First-principles data

Task: estimate the DFT-HSE06 result for the rubidium niobium oxide RbNbO2 [P63/mmc].
Answer: calculated band gap 1.4 eV